Computed values

Er$_{2}$Pt$_{2}$In (#127) was studied in DFT-r2SCAN, where its average DOS within approximately ±0.2 eV of the Fermi level equals 1.273 states/eV per atom, its electron spin polarization in an energy window around E$_{F}$ equals -61.57 % and its largest local magnetic moment (spin contribution) equals 2.880 Bohr magnetons.
Ta$_{2}$B (#140) (ε_[100] = +3%, uniaxial) was studied in WC, where its average DOS within approximately ±0.2 eV of the Fermi level equals 0.488 states/eV per atom.
Within DFT (LDA), Mg$_{2}$Cu (#225) is found to have an average DOS within approximately ±0.2 eV of the Fermi level of 0.442 states/eV per atom, an average band velocity magnitude at E$_{F}$ of 9.997 10⁵ m/s and a relative energy vs. the P-3m1 polymorph of 15.65 meV/atom.
Within DFT-r2SCAN, TiV$_{2}$Mo (#225) is found to have an average DOS within approximately ±0.2 eV of the Fermi level of 1.725 states/eV per atom and an average band velocity magnitude at E$_{F}$ of 3.644 10⁵ m/s.
Within DFT-HSE06, GeSnC (#46) is found to have an average DOS within approximately ±0.2 eV of the Fermi level of 0.383 states/eV per atom.
Within DFT (LDA), Ba$_{2}$AgCd$_{4}$Al$_{3}$ (#115) is found to have an average DOS within approximately ±0.2 eV of the Fermi level of 0.506 states/eV per atom.
LuOs2Ge2 (I4/mmm) was studied in DFT-PBEsol, where its average DOS within approximately ±0.2 eV of the Fermi level equals 0.633 states/eV per atom, its G$_{VRH}$ equals 58.34 GPa, its isotropic Young's modulus in the Voigt–Reuss–Hill (VRH) scheme equals 157.0 GPa, its stiffness matrix element C11 equals 229.7 GPa, its stiffness matrix element C12 equals 114.5 GPa and its stiffness matrix element C13 equals 148.8 GPa.
PtMn$_{7}$ (#187) was studied in DFT-HSE06, where its average DOS within approximately ±0.2 eV of the Fermi level equals 0.814 states/eV per atom.
Within vdW-DF2, HfNbSe$_{3}$Te (#156) is found to have an average DOS within approximately ±0.2 eV of the Fermi level of 0.553 states/eV per atom.
V$_{2}$Al (#63) was studied in DFT-PBEsol, where its average DOS within approximately ±0.2 eV of the Fermi level equals 0.891 states/eV per atom, its G$_{VRH}$ equals 64.98 GPa, its isotropic Young's modulus in the Voigt–Reuss–Hill (VRH) scheme equals 172.5 GPa, its relative energy vs. the I4/mmm polymorph equals 40.01 meV/atom, its Hill-averaged Poisson ratio equals 0.327 and its polycrystalline longitudinal sound velocity equals 6.945 km s⁻¹.
AgSbTe$_{2}$ (#65) was studied in DFT-r2SCAN, where its average DOS within approximately ±0.2 eV of the Fermi level equals 0.393 states/eV per atom and its average band velocity magnitude at E$_{F}$ equals 7.939 10⁵ m/s.
Nb$_{3}$Se (#223) (lattice parameters set to Nb$_{3}$Te values) was studied in DFT-PBEsol, where its average DOS within approximately ±0.2 eV of the Fermi level equals 0.573 states/eV per atom.